Calculated properties

## monoclinic In4S2Se3Te in Pm, #6
r2SCAN+D4 results
volume: 27 Å³/atom

## hexagonal AsC2SbTa4 in P-6m2, #187
r2SCAN+SOC results
density of states within about 0.2 eV of the Fermi level: 0.392 states/eV per atom

## orthorhombic AuCa3Pd2 (010) surface in Cmmm, #65, 14.8 Å film
DFT-PBEsol results
surface energy: 0.8 J/m2

## La2Pt3NiIn2 in P3m1, (11-20) surface, 11.4 Å film
optB88-vdW results
work function: 3.3 eV

## U2Co2In in P4/mbm
DFT-HSE06 results
density of states within about 0.2 eV of the Fermi level: 0.510 states/eV per atom

## orthorhombic GdIr4LuTi4 in Cmmm, #65
DFT-PBEsol results
volume: 19 Å³/atom

## K3TaSeTe3 in R3m, Sn substituting for Ta, 1 in 4
DFT-HSE06 results
calculated widest gap near the Fermi level: 2.144 eV
calculated gap between filled and empty levels: 0.000 eV

## trigonal Se2TeZn3 in P3m1, #156, neutral point defect Cu(i), 24-atom cell
revTPSS results
remark: doubtful
net spin moment of the cell: 0.003 μB
largest spin moment on one atom: 0.000 μB

## AuBr3K, (100) thin film, about 11 Å thick (on the ordered crystal's own axes), with Cl for the outermost Br
MS0 results
calculated smallest direct gap: 0.563 eV

## rhombohedral F6MgSn (11-20) surface in R-3, #148, 10.6 Å film
DFT-HSE06 results
mean distance to the nearest neighbour: 1.948 Å
distance between the film's outermost nuclei: 10.44 Å
shortest distance between two atoms: 1.891 Å

## WPt14Pd in P4/mmm, Ag substituting for Pt (site 1 of 5), 1 in 28
DFT-HSE06 results
density of states within about 0.4 eV of the Fermi level: 0.837 states/eV per atom

## CaV2O5 in Pmmn
DSH results
calculated gap between filled and empty levels: 5.088 eV
largest spin moment on one atom: 0.824 μB